Calculated properties

compound & space group & system & functional & remark & energy of the lowest plasmon for the best-conducting or the mean polarisation [eV] \\
\hline
orthorhombic AuNa$_2$ & Cmcm & - & r2SCAN, for the best-conducting or the mean polarisation & - & 1.31 \\
cubic Li$_2$PtSn & F$\bar{4}$3m & - & r2SCAN, for the best-conducting or the mean polarisation & above a zero of ε1 at 2.85 eV that is too damped to count & 13.41 \\
cubic BiIrMg & F$\bar{4}$3m & - & r2SCAN, for the best-conducting or the mean polarisation & above a zero of ε1 at 3.25 eV that is too damped to count & 14.37 \\
cubic PdTl & Pm$\bar{3}$m & - & r2SCAN, for the best-conducting or the mean polarisation & - & 10.49 \\
cubic B$_6$La & Pm$\bar{3}$m & wavelength: 1550, thickness: 10 & r2SCAN, for the best-conducting or the mean polarisation & - & 1.77 \\
tetragonal GeIr$_6$P$_2$ & I4/mmm & - & r2SCAN, for the best-conducting or the mean polarisation & - & 22.58 \\
orthorhombic TeZn & Cmcm & - & r2SCAN+rVV10, for the best-conducting or the mean polarisation & - & 15.75 \\
alpha-Bi$_2$Pd & C2/m & - & r2SCAN+rVV10, for the best-conducting or the mean polarisation & - & 12.73 \\
cubic Cu$_4$GaZn$_3$ & Im$\bar{3}$m & - & r2SCAN, for the best-conducting or the mean polarisation & - & 14.13 \\
cubic CaGa$_3$ & Pm$\bar{3}$m & wavelength: 633, thickness: 10 & PBEsol, for the best-conducting or the mean polarisation & - & 13.03 \\
SrSb2 & Fd-3m & wavelength: 532, thickness: 10 & PBEsol, for the best-conducting or the mean polarisation & - & 12.58 \\
tetragonal BaCo$_2$P$_2$ & I4/mmm & - & r2SCAN, for the best-conducting or the mean polarisation & above a zero of ε1 at 1.76 eV that is too damped to count & 12.94 \\
trigonal Ga$_4$K$_2$Na$_6$Ni$_3$ & P$\bar{3}$m1 & - & r2SCAN+rVV10, for the best-conducting or the mean polarisation & - & 5.62 \\
hexagonal As$_2$CaNi$_2$Y & P6$_3$/mmc & - & r2SCAN, for the best-conducting or the mean polarisation & - & 15.19 \\
tetragonal AgAl$_2$ & I4/mmm & wavelength: 4000, thickness: 10 & PBEsol, for the best-conducting or the mean polarisation & - & 14.52 \\
hexagonal Al$_3$Zr$_5$ & P6$_3$/mcm & - & r2SCAN, for the best-conducting or the mean polarisation & above a zero of ε1 at 1.13 eV that is too damped to count & 16.28 \\
hexagonal Ba$_2$IRh$_2$ & P6$_3$/mmc & - & r2SCAN, for the best-conducting or the mean polarisation & - & 10.13 \\
orthorhombic Ga$_3$Sr & Cmcm & wavelength: 633, thickness: 10 & r2SCAN+rVV10, for the best-conducting or the mean polarisation & - & 12.69 \\
orthorhombic MgPtSr & Pnma & - & r2SCAN, for the best-conducting or the mean polarisation & - & 6.89 \\
cubic CRu$_6$Sc$_2$ & Fm$\bar{3}$m & - & r2SCAN, for the best-conducting or the mean polarisation & - & 11.24 \\
orthorhombic AuMg$_2$Sr & Cmcm & - & r2SCAN, for the best-conducting or the mean polarisation & - & 8.71 \\
monoclinic Ac$_2$Se$_3$SnTe$_4$ & P2$_1$/m & wavelength: 633, thickness: 10 & r2SCAN+rVV10, for the best-conducting or the mean polarisation & above a zero of ε1 at 2.88 eV that is too damped to count & 13.90 \\
orthorhombic B$_3$HfMo$_2$ & Cmcm & - & r2SCAN, for the best-conducting or the mean polarisation & above a zero of ε1 at 1.23 eV that is too damped to count & 23.89 \\
AcBiTe & P4/nmm & - & r2SCAN, for the best-conducting or the mean polarisation & - & 2.02 \\